Compound; Space group; System; Method; Remark; Isotropic hyperfine interaction with the ²⁹Si nucleus [MHz]; b(²⁹Si) (A∥ = a + 2b) [MHz]
diamond cubic silicon; Fd3̄m; Li-Pt pair (Liᵢ–Pt(Si)), charge 0, spin 1/2, about C1 symmetry, nucleus: Si with 4 Si at 2.35 to 2.36 Å, 3.86 Å from the atom with the most spin, mean of 2 alike; HSE06; "the ground state is unsure; the isotropic part lacks core polarization"; -24.1; -3.64
4H-silicon carbide; -; Be-Al pair (Be(Si)–Al(Si)), 4H polytype, charge -1, spin 1, on the hexagonal site of Si and the hexagonal site of Si, about C1 symmetry, nucleus: Si with 4 C at 1.86 to 1.90 Å, 1.86 Å from the atom with the most spin; r²SCAN on HSE06 geometries; "the ground state is unsure; the isotropic part lacks core polarization"; 12.4; -0.57
low quartz (silica); -; Cu-Hf pair (Cuᵢ–Hf(Si)), charge +2, spin 1/2, about C1 symmetry, nucleus: Si with 4 O at 1.57 to 1.68 Å, 2.77 Å from the atom with the most spin; PBEsol on HSE06 geometries; the isotropic part lacks core polarization; 4.47; -0.40
zircon-type hafnium silicate; -; B-Al pair (B(Si)–Al(Si)), charge -1, spin 1/2, about Cs symmetry, nucleus: Si with 4 O at 1.63 to 1.64 Å, 4.15 Å from the atom with the most spin; PBEsol on HSE06 geometries; the isotropic part lacks core polarization; 0.53; -0.14
β-silicon nitride; P6₃/m; interstitial Ir atom (Irᵢ), charge +1, spin 1, about S6 symmetry, nucleus: Si with 4 N at 1.71 to 1.76 Å, 2.81 Å from the atom with the most spin, mean of 6 alike; HSE06; the isotropic part lacks core polarization; 0.65; -0.51
alpha-alumina; -; Si-Hf pair (Si(Al)–Hf(Al)), charge +1, spin 1/2, about C3 symmetry, nucleus: Si with 3 O at 1.68 Å, part of the defect and with the most spin; PBEsol on HSE06 geometries; "this charge is never the stable one; the isotropic part lacks core polarization"; -1273; -42.5
zinc-blende Si₀.₅Ge₀.₅; -; vacancy-Sn pair (Vac(Si)–Sn(Ge)), an ordered alloy, charge +1, spin 1/2, about Cs symmetry, nucleus: Si with 4 Ge at 2.39 to 2.42 Å, 6.01 Å from the atom with the most spin, mean of 2 alike; r²SCAN on HSE06 geometries; "sensitive to the k-mesh; the isotropic part lacks core polarization"; -5.96; -3.13
zircon (ZrSiO₄); -; vacancy-P pair (Vac(Si)–P(Si)), charge 0, spin 1/2, about Cs symmetry, nucleus: Si with 4 O at 1.62 to 1.64 Å, 4.32 Å from the atom with the most spin, mean of 2 alike; r²SCAN on HSE06 geometries; the isotropic part lacks core polarization; 0.74; -0.13